Relaxed structures from a DFT study of these cases:
- Ir in place of one Al atom in the top plane of the Al-terminated γ-TiAl(110) surface; indices of the four-atom cell
- Ir in place of one Al atom 2.7 Å below the Al-terminated γ-TiAl(110) surface; indices of the four-atom cell
- Ir in place of one Al atom 5.5 Å below the Al-terminated γ-TiAl(110) surface; indices of the four-atom cell

They can include metastable forms, forms that only their symmetry keeps from distorting, and reference structures, such as a clean host or a free molecule. Many lattices were held, and may come from another functional. Learned potentials proposed many of the starting structures, and made any amorphous part.

A slab (29 Al, 1 Ir and 24 Ti atoms), relaxed in rev-vdW-DF2 with the first 18 atoms held:
54
Lattice="8.5959 0 0 -2.7507 7.9604 0 0 0 24.7" pbc="T T F"
Al 4.298 0 5.5
Al -0.459 1.327 5.5
Al 3.381 2.654 5.5
Al -1.375 3.98 5.5
Al 2.464 5.307 5.5
Al -2.292 6.634 5.5
Ti 1.92 0.663 6.904
Ti 5.759 1.99 6.904
Ti 1.003 3.317 6.904
Ti 4.842 4.644 6.904
Ti 0.086 5.97 6.904
Ti 3.925 7.297 6.904
Al 4.298 0 8.307
Al -0.459 1.327 8.307
Al 3.381 2.654 8.307
Al -1.375 3.98 8.307
Al 2.464 5.307 8.307
Al -2.292 6.634 8.307
Ti 1.917 0.663 9.731
Ti 5.762 1.99 9.731
Ti 1.001 3.315 9.729
Ti 4.848 4.645 9.732
Ti 0.08 5.969 9.731
Ti 3.927 7.298 9.729
Al -0.458 1.326 11.117
Al 3.381 2.653 11.12
Al -1.371 3.982 11.119
Al 2.465 5.306 11.113
Al 6.301 6.63 11.119
Al 1.548 7.96 11.12
Ti 1.896 0.653 12.5
Ti 5.784 1.998 12.5
Ti 0.999 3.312 12.512
Ti 4.846 4.641 12.515
Ti 0.084 5.971 12.515
Ti 3.93 7.3 12.512
Al 4.295 0.011 13.895
Al -0.458 1.325 13.946
Al 3.385 2.64 13.895
Al 7.211 3.976 13.946
Al 2.465 5.306 13.883
Al -2.282 6.636 13.946
Ti 1.971 0.683 15.346
Ti 5.709 1.967 15.346
Ti 1.012 3.346 15.371
Ti 4.808 4.666 15.367
Ti 0.122 5.945 15.367
Ti 3.918 7.264 15.371
Ir 2.465 5.305 16.377
Al -0.458 1.324 16.653
Al 3.349 2.739 16.682
Al 7.214 3.97 16.667
Al -2.284 6.64 16.667
Al 1.58 7.871 16.682

A slab (29 Al, 1 Ir and 24 Ti atoms), relaxed in rev-vdW-DF2 with the first 18 atoms held:
54
Lattice="8.5959 0 0 -2.7507 7.9604 0 0 0 24.7" pbc="T T F"
Al 4.298 0 5.5
Al -0.459 1.327 5.5
Al 3.381 2.654 5.5
Al -1.375 3.98 5.5
Al 2.464 5.307 5.5
Al -2.292 6.634 5.5
Ti 1.92 0.663 6.904
Ti 5.759 1.99 6.904
Ti 1.003 3.317 6.904
Ti 4.842 4.644 6.904
Ti 0.086 5.97 6.904
Ti 3.925 7.297 6.904
Al 4.298 0 8.307
Al -0.459 1.327 8.307
Al 3.381 2.654 8.307
Al -1.375 3.98 8.307
Al 2.464 5.307 8.307
Al -2.292 6.634 8.307
Ti 1.928 0.667 9.738
Ti 5.745 1.987 9.733
Ti 1.018 3.319 9.733
Ti 4.835 4.639 9.738
Ti 0.08 5.966 9.724
Ti 3.933 7.3 9.724
Al 8.132 1.326 11.122
Al -1.368 3.979 11.122
Al 2.462 5.312 11.095
Al -2.291 6.633 11.126
Al 1.551 7.953 11.096
Al 3.382 2.653 11.162
Ti 1.934 0.682 12.512
Ti 5.745 1.995 12.507
Ti 1.019 3.309 12.506
Ti 4.831 4.622 12.512
Ti 0.125 5.985 12.5
Ti 3.889 7.278 12.501
Al 4.276 0.066 13.914
Al 8.129 1.32 13.916
Ir 3.381 2.65 13.871
Al -1.364 3.981 13.916
Al 2.49 5.235 13.913
Al -2.29 6.631 13.916
Ti 1.93 0.681 15.321
Ti 5.732 2 15.32
Ti 1.035 3.298 15.319
Ti 4.838 4.618 15.321
Ti 0.121 5.979 15.334
Ti 3.896 7.28 15.335
Al 8.126 1.322 16.635
Al 3.384 2.649 16.619
Al -1.358 3.976 16.635
Al -2.29 6.629 16.63
Al 4.295 0.006 16.678
Al 2.471 5.292 16.678

A slab (29 Al, 1 Ir and 24 Ti atoms), relaxed in rev-vdW-DF2 with the first 18 atoms held:
54
Lattice="8.5959 0 0 -2.7507 7.9604 0 0 0 24.7" pbc="T T F"
Al 4.298 0 5.5
Al -0.459 1.327 5.5
Al 3.381 2.654 5.5
Al -1.375 3.98 5.5
Al 2.464 5.307 5.5
Al -2.292 6.634 5.5
Ti 1.92 0.663 6.904
Ti 5.759 1.99 6.904
Ti 1.003 3.317 6.904
Ti 4.842 4.644 6.904
Ti 0.086 5.97 6.904
Ti 3.925 7.297 6.904
Al 4.298 0 8.307
Al -0.459 1.327 8.307
Al 3.381 2.654 8.307
Al -1.375 3.98 8.307
Al 2.464 5.307 8.307
Al -2.292 6.634 8.307
Ti 1.933 0.685 9.731
Ti 5.737 1.998 9.73
Ti 1.025 3.309 9.73
Ti 4.829 4.622 9.732
Ti 0.125 5.986 9.728
Ti 3.886 7.282 9.728
Al 4.277 0.064 11.107
Al 8.126 1.323 11.099
Ir 3.38 2.654 11.093
Al -1.365 3.987 11.099
Al 2.484 5.246 11.107
Al -2.293 6.635 11.1
Ti 1.931 0.683 12.465
Ti 5.74 1.999 12.466
Ti 1.019 3.314 12.467
Ti 4.83 4.63 12.465
Ti 0.124 5.989 12.483
Ti 3.885 7.285 12.483
Al 3.38 2.658 13.833
Al 8.131 1.332 13.887
Al -1.372 3.985 13.888
Al 2.459 5.32 13.921
Al -2.294 6.638 13.885
Al 1.549 7.955 13.92
Ti 1.927 0.672 15.304
Ti 5.741 1.988 15.309
Ti 1.017 3.329 15.309
Ti 4.832 4.646 15.304
Ti 0.071 5.969 15.326
Ti 3.937 7.31 15.326
Al 4.295 0.001 16.639
Al -0.46 1.34 16.62
Al 3.379 2.66 16.614
Al 7.217 3.98 16.62
Al 2.462 5.318 16.639
Al -2.295 6.64 16.626
